| compound | method | remark | result |
|---|---|---|---|
| a-Ge40S36Se24 | r2SCAN with HSE06's shift | a learned potential made the glass; this method failed a lab check: Tauc gap, between like materials | computed Eg (Tauc) 1.35 eV |
| a-Hf0.51Ti0.35Lu0.14O1.93 | r2SCAN with HSE06's shift | a learned potential made the glass | computed Eg (Tauc) 4.37 eV; refractive index (633 nm) 2.197 |
| a-Ta0.8Bi0.2O2.3 | r2SCAN with HSE06's shift | a learned potential made the glass | computed Eg (Tauc) 4.27 eV; refractive index (633 nm) 2.171 |
| a-Zr0.6Nb0.31Hf0.09O2.155 | r2SCAN with HSE06's shift | a learned potential made the glass | computed Eg (Tauc) 4.25 eV; refractive index (633 nm) 2.214 |
| non-crystalline 70.1SiO2-29.9B2O3 (mol%) | r2SCAN with HSE06's shift | a learned potential made the glass | computed Eg (Tauc) 8.23 eV; refractive index (633 nm) 1.460 |
| a-As6Ge11S9Se74 | r2SCAN with HSE06's shift | a learned potential made the glass; this method failed a lab check: Tauc gap, between like materials | computed Eg (Tauc) 1.69 eV |
| a-Si0.75B0.15Al0.1OxNy (N/(N+O) = 0.49) | r2SCAN with HSE06's shift | a learned potential made the glass | computed Eg (Tauc) 5.21 eV; refractive index (633 nm) 1.741 |
| a-Si0.46Al0.3Y0.24OxNy (N/(N+O) = 0.3) | r2SCAN with HSE06's shift | a learned potential made the glass | computed Eg (Tauc) 4.99 eV; refractive index (633 nm) 1.837 |
| a-Ge14S50Sb5Te31 | r2SCAN with HSE06's shift | a learned potential made the glass; this method failed a lab check: Tauc gap, between like materials | computed Eg (Tauc) 1.15 eV |
| a-As6Ge44Sb20Te30 | r2SCAN with HSE06's shift | a learned potential made the glass; this method failed a lab check: Tauc gap, between like materials | computed Eg (Tauc) 0.313 eV |
| a-S28Se32Si40 | r2SCAN with HSE06's shift | a learned potential made the glass; this method failed a lab check: Tauc gap, between like materials | computed Eg (Tauc) 2.71 eV |
| a-Ge21Sb13Se40Te26 | r2SCAN with HSE06's shift | a learned potential made the glass; this method failed a lab check: Tauc gap, between like materials | computed Eg (Tauc) 1.14 eV |
| amorphous Si50La21Ti19Al10 oxide | r2SCAN with HSE06's shift | a learned potential made the glass | computed Eg (Tauc) 4.59 eV; refractive index (633 nm) 1.790 |
| a-Se0.5Te0.3Ge0.2 | r2SCAN with HSE06's shift | a learned potential made the glass; this method failed a lab check: Tauc gap, between like materials | computed Eg (Tauc) 1.04 eV |
| a-Si0.65K0.16Ge0.1Mg0.09O1.67 | r2SCAN with HSE06's shift | a learned potential made the glass | computed Eg (Tauc) 5.67 eV; refractive index (633 nm) 1.506 |
| a-Si0.69Al0.31OxNy (N/(N+O) = 0.5) | r2SCAN with HSE06's shift | a learned potential made the glass | computed Eg (Tauc) 5.10 eV; refractive index (633 nm) 1.828 |
| amorphous Hf50La50 oxide | r2SCAN with HSE06's shift | a learned potential made the glass | computed Eg (Tauc) 5.41 eV; refractive index (633 nm) 2.064 |
| a-Zn0.48Ge0.3Ga0.12W0.1O1.56 | r2SCAN with HSE06's shift | a learned potential made the glass | computed Eg (Tauc) 3.74 eV; refractive index (633 nm) 1.894 |
| amorphous Zr50Nb40Bi10 oxide | r2SCAN with HSE06's shift | a learned potential made the glass | computed Eg (Tauc) 4.24 eV; refractive index (633 nm) 2.230 |
| a-Ge10Sb46Se44 | r2SCAN with HSE06's shift | a learned potential made the glass; this method failed a lab check: Tauc gap, between like materials | computed Eg (Tauc) 0.786 eV |
| a-Si0.7P0.3O2.15 | r2SCAN with HSE06's shift | a learned potential made the glass | computed Eg (Tauc) 7.81 eV; refractive index (633 nm) 1.502 |
| a-Ge17Se50Te33 | r2SCAN with HSE06's shift | a learned potential made the glass; this method failed a lab check: Tauc gap, between like materials | computed Eg (Tauc) 1.11 eV |
| a-As33Se28Te39 | r2SCAN with HSE06's shift | a learned potential made the glass; this method failed a lab check: Tauc gap, between like materials | computed Eg (Tauc) 0.877 eV |
| a-Ta0.5Ti0.38Bi0.12O2.19 | r2SCAN with HSE06's shift | a learned potential made the glass | computed Eg (Tauc) 4.15 eV; refractive index (633 nm) 2.255 |
| a-Al0.5Si0.5OxNy (N/(N+O) = 0.38) | r2SCAN with HSE06's shift | a learned potential made the glass | computed Eg (Tauc) 5.01 eV; refractive index (633 nm) 1.776 |
| amorphous As20Sb8Te42Se30 | r2SCAN with HSE06's shift | a learned potential made the glass; this method failed a lab check: Tauc gap, between like materials | computed Eg (Tauc) 0.682 eV |
| a-Ge8Se36Si14Te42 | r2SCAN with HSE06's shift | a learned potential made the glass; this method failed a lab check: Tauc gap, between like materials | computed Eg (Tauc) 0.957 eV |
| a-Pb0.5Bi0.15W0.1Te0.25O1.525 | r2SCAN with HSE06's shift | a learned potential made the glass | computed Eg (Tauc) 3.40 eV; refractive index (633 nm) 2.238 |
| amorphous Ge34Ga24Se22Te20 | r2SCAN with HSE06's shift | a learned potential made the glass; this method failed a lab check: Tauc gap, between like materials | computed Eg (Tauc) 0.830 eV |
| a-Si0.9Ba0.05Zr0.05O1.95 | r2SCAN with HSE06's shift | a learned potential made the glass | computed Eg (Tauc) 5.86 eV; refractive index (633 nm) 1.513 |
| amorphous Al57Si43 oxynitride with 28% N | r2SCAN with HSE06's shift | a learned potential made the glass | computed Eg (Tauc) 5.32 eV; refractive index (633 nm) 1.743 |
| a-Si0.69La0.18Zr0.13OxNy (N/(N+O) = 0.58) | r2SCAN with HSE06's shift | a learned potential made the glass | computed Eg (Tauc) 3.88 eV; refractive index (633 nm) 2.035 |